First-principles data

r2SCAN gives the neutral scandium vacancy in AlSc in #55 a net magnetic moment of the vacancy supercell relative to the pristine supercell of 0.00 μB.

r2SCAN predicts that the neutral oxygen vacancy in ZrMgLi2O4 in #119 has a net magnetic moment of the vacancy supercell relative to the pristine supercell of 0.00 μB.